Calculated properties

crystal, system, theory, remark, result
breaking of the Si-Si bond in Si(OH)3-SiH2PH2 by OH⁻ in water (P-doped silicon modelled as a cluster), "plus 3 explicit H2O, etchant conc. 1 M, proceeding associatively", ωB97M-V/C-PCM//B3LYP-D4, this method missed its lab check, "Gibbs energy of the reactant complex relative to the separated reactants (25 °C) -23.2 kJ/mol; Gibbs energy of the first transition state relative to the separated reactants (Si-O forms and H transfer, 25 °C) 27.5 kJ/mol; Gibbs energy of the first intermediate relative to the separated reactants (adduct, 25 °C) 9.8 kJ/mol; Gibbs energy of the second intermediate relative to the separated reactants (with the bond broken and a new group on the center, 25 °C) -39.9 kJ/mol; Gibbs energy of the third transition state relative to the separated reactants (H transfer, 25 °C) -25.2 kJ/mol; Gibbs energy of the product complex relative to the separated reactants (25 °C) -119.8 kJ/mol"
aqueous oxidation of Si(OH)2F-CH3 (low-k organosilicate cluster model) at its Si-C bond by HO2⁻, "3 extra explicit H2O, [etchant] = 1 M, multistep oxidation pathway", PBE0-D3(BJ)/SMD//B3LYP-D4, this method missed its lab check, "Gibbs energy of the reactant complex relative to the separated reactants (25 °C) -19.9 kJ/mol; Gibbs energy of the first transition state relative to the separated reactants (Si-O forms, 25 °C) 20.0 kJ/mol; Gibbs energy of the intermediate relative to the separated reactants (adduct, 25 °C) 0.3 kJ/mol; Gibbs energy of the second transition state relative to the separated reactants (C-O forms, Si-C breaks, O-O breaks and H transfer, 25 °C) 92.8 kJ/mol; Gibbs energy of the product complex relative to the separated reactants (25 °C) -339.6 kJ/mol"
H3O⁺-assisted aqueous reaction of HF with the low-k SiOCH model cluster Si(OH)F2-CH3 that breaks the Si–C bond, "reactants plus 3 explicit H2O, preformed etchant complex conc. 1 M, associative mechanism", r2SCAN-D4/SMD//B3LYP-D4, this method missed its lab check, "Gibbs energy of the reactant complex relative to the separated reactants (25 °C) 24.9 kJ/mol; Gibbs energy of the first transition state relative to the separated reactants (Si-F forms and H transfer, 25 °C) 50.3 kJ/mol; Gibbs energy of the intermediate relative to the separated reactants (adduct, 25 °C) 41.9 kJ/mol; Gibbs energy of the second transition state relative to the separated reactants (Si-O forms, Si-C breaks and H transfer, 25 °C) 135.8 kJ/mol; Gibbs energy of the product complex relative to the separated reactants (25 °C) -67.1 kJ/mol"
"breaking of the Si–O bond of Si(CH3)2–O by the HF2⁻ ion in aqueous solution, in the Si(CH3)2O(SiH2O)2 ring representing a low-k organosilicate", "plus 3 explicit H2O, etchant conc. 1 M, proceeding associatively", LC-ωPBE-D3(BJ)/SMD//B3LYP-D4, this method missed its lab check, "Gibbs energy of the reactant complex relative to the separated reactants (25 °C) 31.0 kJ/mol; Gibbs energy of the first transition state relative to the separated reactants (Si-F forms, 25 °C) 94.0 kJ/mol; Gibbs energy of the intermediate relative to the separated reactants (adduct, 25 °C) 73.5 kJ/mol; Gibbs energy of the second transition state relative to the separated reactants (Si-O breaks and H transfer, 25 °C) 73.1 kJ/mol; Gibbs energy of the product complex relative to the separated reactants (25 °C) 18.8 kJ/mol"
Si-O bond hydrolysis in Si(OH)3-OPO(OH)2 (cluster model of phosphosilicate glass) in water with NH3 assistance, "plus 3 explicit H2O, etchant conc. 1 M, proceeding associatively", ωB97M-V/C-PCM//B3LYP-D4, this method missed its lab check, "Gibbs energy of the reactant complex relative to the separated reactants (25 °C) -54.8 kJ/mol; Gibbs energy of the first transition state relative to the separated reactants (Si-O forms and H transfer, 25 °C) -10.4 kJ/mol; Gibbs energy of the intermediate relative to the separated reactants (adduct, 25 °C) -18.7 kJ/mol; Gibbs energy of the product complex relative to the separated reactants (25 °C) -50.1 kJ/mol"
the aqueous cleavage of the Si-Si bond of SiH2(OH)-SiH3 (a cluster model of silicon) by NH2O⁻, "3 further explicit waters, etchant at 1 mol/L, associative path", ωB97M-V/SMD//B3LYP-D4, this method missed its lab check, "Gibbs energy of the reactant complex relative to the separated reactants (25 °C) -17.4 kJ/mol; Gibbs energy of the first transition state relative to the separated reactants (Si-O forms, 25 °C) 9.7 kJ/mol; Gibbs energy of the first intermediate relative to the separated reactants (adduct, 25 °C) -14.5 kJ/mol; Gibbs energy of the second transition state relative to the separated reactants (Si-Si breaks, 25 °C) 7.4 kJ/mol; Gibbs energy of the second intermediate relative to the separated reactants (with the bond broken and a new group on the center, 25 °C) -12.3 kJ/mol; Gibbs energy of the third transition state relative to the separated reactants (H transfer, 25 °C) -7.5 kJ/mol"
reaction of H3PO4 with SiH2(GeH3)–OH (model compound for SiGe) that cleaves the Si–O linkage in aqueous solution, "microsolvated by 3 additional H2O, c(etchant) = 1 mol/L, direct path without an adduct", LC-ωPBE-D3(BJ)/SMD//B3LYP-D4, this method missed its lab check, "Gibbs energy of the reactant complex relative to the separated reactants (25 °C) 23.4 kJ/mol; Gibbs energy of the transition state relative to the separated reactants (Si-O forms, Si-O breaks and 3 H transfers, 25 °C) 64.6 kJ/mol; Gibbs energy of the product complex relative to the separated reactants (25 °C) 6.0 kJ/mol"
Si-N bond-breaking step in wet etching of SiCN (modeled by the SiF3-NHSi(CH3)3 cluster) by liquid water, "associative pathway in pure water, 3 extra explicit H2O", LC-ωPBE-D3(BJ)/SMD//B3LYP-D4, this method missed its lab check, "Gibbs energy of the reactant complex relative to the separated reactants (25 °C) 24.3 kJ/mol; Gibbs energy of the first transition state relative to the separated reactants (Si-O forms, 25 °C) 29.8 kJ/mol; Gibbs energy of the first intermediate relative to the separated reactants (adduct, 25 °C) 13.8 kJ/mol; Gibbs energy of the second intermediate relative to the separated reactants (adduct, 25 °C) 22.0 kJ/mol; Gibbs energy of the third intermediate relative to the separated reactants (adduct, 25 °C) -25.3 kJ/mol; Gibbs energy of the product complex relative to the separated reactants (25 °C) -62.8 kJ/mol"
aqueous cleavage of the Si-Cl bond of Si(OSiH3)(OH)2-Cl (a cluster model of SiO2 with leftover Cl) by HF, "plus 3 explicit H2O, etchant conc. 1 M, proceeding associatively", ωB97M-V/C-PCM//B3LYP-D4, this method missed its lab check, Gibbs energy of the reactant complex relative to the separated reactants (25 °C) 18.7 kJ/mol
Zr-O bond-breaking step in wet etching of ZrO2 (modeled by the Zr(OH)3-OZr(OH)3 cluster) by liquid water, "neat H₂O, hydrolytic route, 4 added explicit H₂O", ωB97M-V/SMD//B3LYP-D4, "this method missed its lab check; includes the metal's uptake of water; the metal may hold too few waters; forms with a further bridge, which can be much lower, were left out", "Gibbs energy of the reactant complex relative to the separated reactants (25 °C) -92.1 kJ/mol; Gibbs energy of the transition state relative to the separated reactants (Zr-O breaks, 25 °C) -41.2 kJ/mol; Gibbs energy of the product complex relative to the separated reactants (25 °C) -69.2 kJ/mol"
reaction of the OH⁻ anion with In(OH)2(H2O)–AsH2 (model compound for InAs) that cleaves the In–As linkage in water, "4 additional explicit water molecules, 1 M etchant, hydrolysis", r2SCAN-D4/SMD//B3LYP-D4, this method missed its lab check; includes the metal's uptake of water; the metal may hold too few waters, "Gibbs energy of the reactant complex relative to the separated reactants (25 °C) -46.5 kJ/mol; Gibbs energy of the first transition state relative to the separated reactants (In-As breaks, 25 °C) 55.7 kJ/mol; Gibbs energy of the intermediate relative to the separated reactants (with the bond broken and no new group other than water on the metal, 25 °C) 43.0 kJ/mol; Gibbs energy of the second transition state relative to the separated reactants (H transfer, 25 °C) 51.3 kJ/mol; Gibbs energy of the product complex relative to the separated reactants (25 °C) 4.6 kJ/mol"
reaction of the OH⁻ anion with Ge(SiH3)(OH)2–SiH3 (model compound for SiGe) that cleaves the Ge–Si linkage in water, "no additional explicit waters, 1 M etchant, associative pathway", DLPNO-CCSD(T)/CBS//B3LYP-D4 plus ωB97M-V/SMD solvation, "this method missed its lab check; with so few waters the separated reactants lie too high, so the etchant seems too reactive", "Gibbs energy of the reactant complex relative to the separated reactants (25 °C) -30.1 kJ/mol; Gibbs energy of the first transition state relative to the separated reactants (Ge-O forms and H transfer, 25 °C) 7.5 kJ/mol; Gibbs energy of the first intermediate relative to the separated reactants (adduct, 25 °C) -8.3 kJ/mol; Gibbs energy of the second transition state relative to the separated reactants (Ge-Si breaks, 25 °C) 21.0 kJ/mol; Gibbs energy of the second intermediate relative to the separated reactants (with the bond broken and a new group on the center, 25 °C) 16.3 kJ/mol; Gibbs energy of the third transition state relative to the separated reactants (H transfer, 25 °C) 31.0 kJ/mol"